Simulation summary

Task: estimate the r2SCAN result for the MnFeGe (01-12) surface [P-3m1, trigonal].
Answer: E_surf 1.34 J/m²

Q: What does TASK give for ordered Hg₀.₇₅Zn₀.₂₅Te [I-42m, tetragonal]?
A: The calculated min. direct gap minus E_g (TASK mGGA) is 0.00 eV.

Q: What does HSE06 give for NaScTe2 [R-3m]?
A: The calculated min. direct gap is 2.16 eV.

Q: What does r2SCAN give for Pb₃CrO₆ [Cmc2₁, orthorhombic]?
A: The modulus of rigidity (G) is 9 GPa and the Young's modulus E is 26 GPa.

Task: estimate the r2SCAN+rVV10 result for the MgBeTe₂ (102) surface [I-42d, tetragonal].
Answer: E_surf 0.48 J/m²

Q: What does HSE06 give for Ca4Mg3H14 [P-62m]?
A: The calculated min. direct gap is 4.31 eV.

Q: What does r2SCAN+rVV10 give for NaPr₂RuO₆ [P2₁/c, monoclinic] (remark: 4f moments left out)?
A: The maximum magnetic moment on an individual atom is 1.58 Bohr magnetons, the saturation magnetization is 0.00 T and the ferromagnetic stabilization energy relative to the lowest competing magnetic order is -11 meV per magnetic atom.

Task: estimate the r2SCAN result for hydrophilite (CaCl₂).
Answer: net magnetization 0.00 Bohr magnetons per atom